- Gd2O3 [#167]: DFT (r2SCAN) Gd 5d electron count per atom (filled states) 1.2, mean energy of the filled gadolinium 5d states measured from the valence band edge -1.99 eV, Gd 4f electron count per atom (filled states) 7.1, mean energy of the filled gadolinium 4f states measured from the valence band edge -1.93 eV, O 2p electron count per atom (filled states) 4.9, mean energy of the filled oxygen 2p states measured from the valence band edge -1.43 eV
- RbTlCo2Br8 [P-1]: r2SCAN+U+rVV10 Rb 4p electron count per atom (filled states) 6.0, mean energy of the filled rubidium 4p states measured from the valence band edge -9.59 eV, Tl 6s electron count per atom (filled states) 1.9, mean energy of the filled thallium 6s states measured from the valence band edge -3.29 eV, Tl 6p electron count per atom (filled states) 0.8, Co 3d electron count per atom (filled states) 7.1